Calculated properties

## bond scission of adsorbed SiH₃F that gives SiH₃* and F* on molybdenum (321)
optB88-vdW//rev-vdW-DF2 results
remark: the same calculation in rev-vdW-DF2 missed its lab check; it probably has a faster way to split; only an estimate, as no saddle converged
activation barrier from the adsorbed reactant: 0.61 eV
energy of the transition state relative to the gas-phase reactant: -1.52 eV

## the reaction CF3CO* → CF3* + CO* on Rh(111) precovered with 4.0 N per nm², 1.01 nm² cell
rev-vdW-DF2 results
remark: this method missed its lab check on clean surfaces' barriers
activation barrier from the adsorbed reactant: 1.51 eV
reverse activation barrier from the separately adsorbed products: 2.30 eV
energy of the transition state less that on the clean surface, both relative to the gas: 0.36 eV

## reaction Ru(chd)(CO)2* → Ru(CO)2* + chd* on Ru(10-11), chd: 1,3-cyclohexadiene
rev-vdW-DF2 results
remark: this method missed its lab check; only an estimate, as no saddle converged
activation barrier from the adsorbed reactant: 0.75 eV

## the reaction CH2CO* → CH2C* + O* on Ir(111)
r2SCAN+rVV10//rev-vdW-DF2 results
remark: the same calculation in rev-vdW-DF2 missed its lab check
activation barrier from the adsorbed reactant: 1.44 eV
energy of the transition state relative to the gas-phase reactant: -0.74 eV

## CNH* → NH* + C* on the Si/Ti-terminated C54-TiSi₂(131) surface (a < b < c)
r2SCAN+rVV10//rev-vdW-DF2 results
remark: the same calculation in rev-vdW-DF2 missed its lab check
activation barrier from the adsorbed reactant: 1.31 eV